Within HSE06 hybrid DFT, tetragonal thallium monoselenide is found to have a formation enthalpy of -0.3 eV/atom. As measured, it has a formation enthalpy of -14.57 kcal/mol (298 K).

LaSbS2Br2 (space group P21/c) was studied in HSE06, corrected for spin-orbit coupling, where its formation enthalpy equals -1.5 eV/atom.

Within LAK, Ca5(BO3)3F (space group Cm) is found to have a formation enthalpy of -3.2 eV/atom.

Within r2SCAN+D3, brucite magnesium dihydroxide (space group P-3m1) is found to have a formation enthalpy of -1.9 eV/atom. In the lab, Mg(OH)2 (P-3m1) shows a formation enthalpy of -924.54 kJ/mol, or -1.9164 eV/atom (298.15 K).

Within r2SCANh, Na2MnGe2Se6 (space group I4/mcm) is found to have a formation enthalpy of -0.8 eV/atom.

Within r2SCAN0, ScCu2 (space group I4/mmm) is found to have a formation enthalpy of -0.2 eV/atom.

LaPt (space group Cmcm) was studied in vdW-DF2, where its formation enthalpy equals -1.4 eV/atom. Experimentally, LaPt (Cmcm) has a formation enthalpy of -199 kJ/mol, or -1.03 eV/atom (298 K, high temperature calorimetry).

GdRh2Si2 (space group I4/mmm) was studied in optB86b-vdW, where its formation enthalpy equals -1.1 eV/atom.

rock-salt RbCl (space group Fm-3m) was studied in vdW-DF-cx, where its formation enthalpy equals -2.1 eV/atom. Measurements on it find a formation enthalpy of -435.4 kJ/mol (B1, 298.15 K).

wurtzite-stannite Li2CdGeS4 was studied in B3LYP, where its formation enthalpy equals -1.0 eV/atom.

pyrite-type NiSe2 (space group Pa-3) was studied in r2SCAN meta-GGA, where its formation enthalpy equals -0.3 eV/atom. Experimentally, it has a formation enthalpy of -26 kcal/mol (298 K).

double perovskite barium magnesium tungstate (space group Fm-3m) was studied in RPBE, where its formation enthalpy equals -2.6 eV/atom.

Ba2YInSe5 (space group Cmc2_1) was studied in PBE+D3, where its formation enthalpy equals -1.7 eV/atom.

Within HSE06+D3, RbClO3 (space group R3m) is found to have a formation enthalpy of -0.8 eV/atom. In the lab, it shows a formation enthalpy of -392.4 kJ/mol (298 K).

cobalt chromite spinel was studied in DFT (PBEsol), where its formation enthalpy equals -1.7 eV/atom. Experimentally, it has a formation enthalpy of -1437.5 kJ/mol (298.15 K).

Within PBE0, Tl4Ta2S11 (space group P-1) is found to have a formation enthalpy of -0.7 eV/atom.

fergusonite samarium niobate was studied in HSEsol, where its formation enthalpy equals -3.3 eV/atom.

CdSb (space group Pbca) was studied in BEEF-vdW, where its formation enthalpy equals -0.1 eV/atom. Measurements on it find a formation enthalpy of -15.1 kJ/mol (298 K).

sodium lutetium sulfide (space group R-3m) was studied in r2SCAN meta-GGA, where its formation enthalpy equals -2.1 eV/atom.

Sr2Co2O5 (space group Ima2) was studied in vdW-DF3-opt2, where its formation enthalpy equals -2.0 eV/atom.

Within BLYP, sillenite Bi12TiO20 is found to have a formation enthalpy of -1.4 eV/atom.

Within r2SCAN+rVV10, Ba2ZnV2O8 (space group P2_1/c) is found to have a formation enthalpy of -2.9 eV/atom.

Within r2SCAN0, magnesium bromide (space group P-3m1) is found to have a formation enthalpy of -1.8 eV/atom. Measurements on it find a formation enthalpy of -123.7 kcal/mol (CdI2 type, 298 K).

NaCl-type calcium selenide was studied in HSE06+D3, where its formation enthalpy equals -2.3 eV/atom. In experiments on it, the formation enthalpy is -1.908 eV/atom (single crystal, 298 K).

La3Si2 (space group P4/mbm) was studied in rev-vdW-DF2, where its formation enthalpy equals -0.6 eV/atom.

Within rVV10, barium nickel tungstate (space group Fm-3m) is found to have a formation enthalpy of -2.5 eV/atom.

KY(TeO3)2 (space group Pnma) was studied in r2SCAN+D4, where its formation enthalpy equals -2.1 eV/atom.

ZnAl2O4 spinel (space group Fd-3m) was studied in rev-vdW-DF2, where its formation enthalpy equals -2.8 eV/atom. Experiment gives it a formation enthalpy of -2067 kJ/mol (cubic).

cubic lutetium dihydride was studied in MS2, where its formation enthalpy equals -0.8 eV/atom. As measured, LuH2 (Fm-3m) has a formation enthalpy of -49.5 kcal/mol (from dissociation pressures).

orthorhombic perovskite calcium zirconium oxide was studied in B3LYP, where its formation enthalpy equals -3.6 eV/atom. Experiment gives it a formation enthalpy of -1765.2 kJ/mol (298 K).

vanadium(III) oxide chloride (space group Pmmn) was studied in r2SCAN meta-GGA, where its formation enthalpy equals -2.2 eV/atom. When it is measured, the formation enthalpy is -607 kJ/mol (298.15 K).

V2CAs MAX phase was studied in rev-vdW-DF2, where its formation enthalpy equals -0.6 eV/atom.